When an In atom (neighbours O at 2.10, 2.10, 2.10, 2.21 and 2.35 Å; H at 2.28 Å; nearest metal Ga at 2.96 Å; 2.28 Å from the defect) at an O vacancy holding two H (charge +1; as two H on metals; the missing O was bonded to 2 In and 1 Ga; nearest metals Ga at 1.7 Å, In at 2.0 Å, In at 2.4 Å, Ga at 3.3 Å and Zn at 3.9 Å) in reduced-density amorphous InGaZnO4 (ρ = 4.75 g cm⁻³) is calculated with HSE06 on r2SCAN geometries (remark: a learned potential made the glass; the structure isn't a minimum in HSE06; this method's Ga and In couplings were 30 to 70% too small in two measured radicals; the isotropic part lacks core polarization; this form is never the stable one in HSE06), the A_iso(¹¹⁵In) is -160 MHz, the principal hyperfine parameter Aii of ¹¹⁵In (smallest in magnitude) is -150 MHz, the ¹¹⁵In HFCC (intermediate-magnitude principal component) is -163 MHz and the principal hyperfine parameter Aii of ¹¹⁵In (largest in magnitude) is -167 MHz.